rev-vdW-DF2 gives an antiparallel bilayer of GaSe-type AlS on PtS2 in AbC CbbC stacking (site letters run upward, cations lowercase and anions uppercase, layers constrained to equal in-plane lattice constants) (remark: not checked against measurements) an energy relative to AbC AccA stacking of 76.97 meV per unit cell, an interlayer spacing between the facing atomic planes of 3.689 Å and an electrostatic potential step (vacuum above minus below) of 83.7 mV.
rev-vdW-DF2 gives a bilayer of GaSe-type GaInSe2 (Se-In-Ga-Se from the bottom) on SnSe2 in AbC CbbC stacking (sites lettered from the bottom, anions in capitals, strained to a common lattice) (remark: not checked against measurements; sensitive to the choice of valence shells) an energy relative to AbC AccA stacking of 83.64 meV per unit cell and an interlayer spacing between the facing atomic planes of 3.746 Å.
optB86b-vdW predicts that a bilayer of GaSe-type GaInS2 (S-In-Ga-S from the bottom) on PtSe2 midway between AbC AccA and AbC BaaB stacking (site letters run upward, cations lowercase and anions uppercase, layers constrained to equal in-plane lattice constants) (remark: not checked against measurements; sensitive to the choice of valence shells) has an energy relative to AbC AccA stacking of 19.18 meV per unit cell and an interlayer spacing between the facing atomic planes of 3.091 Å.
optB86b-vdW gives a bilayer of GaSe-type Ga2SSe (Se-Ga-Ga-S from the bottom) on PtSe2 in AbC BaaB stacking (site letters run upward, cations lowercase and anions uppercase, layers constrained to equal in-plane lattice constants) (remark: not checked against measurements; sensitive to the choice of valence shells) an energy relative to AbC AccA stacking of -2.68 meV per unit cell and an interlayer spacing between the facing atomic planes of 3.090 Å.
rev-vdW-DF2 predicts that a bilayer of GaSe-type Ga2SSe (S-Ga-Ga-Se from the bottom) on HfS2 in AbC CbbC stacking (site letters run upward, cations lowercase and anions uppercase, layers constrained to equal in-plane lattice constants) (remark: not checked against measurements; sensitive to the choice of valence shells) has an energy relative to AbC AccA stacking of 67.09 meV per unit cell and an interlayer spacing between the facing atomic planes of 3.603 Å.
r²SCAN+rVV10 predicts that a bilayer of GaSe-type GaInS2 (S-Ga-In-S from the bottom) on SnSe2 with its upper layer shifted 7/12 of the cell's long diagonal from AbC CbbC stacking (letters read from the bottom, capitals for anions, all layers strained to one lattice, AbC AccA stacking at 1/3) (remark: not checked against measurements) has an energy relative to AbC AccA stacking of 10.55 meV per unit cell, an interlayer spacing between the facing atomic planes of 3.236 Å and an electrostatic potential step (vacuum above minus below) of -344.7 mV.
r²SCAN+rVV10 gives a bilayer of GaSe-type Ga2SeTe (Se-Ga-Ga-Te from the bottom) on ZrSe2 with its upper layer shifted 5/6 of the cell's long diagonal from AbC CbbC stacking (sites lettered from the bottom, anions in capitals, strained to a common lattice, AbC AccA is at 1/3) (remark: not checked against measurements) an energy relative to AbC AccA stacking of 51.21 meV per unit cell, an interlayer spacing between the facing atomic planes of 3.557 Å and an electrostatic potential step (vacuum above minus below) of 430.1 mV.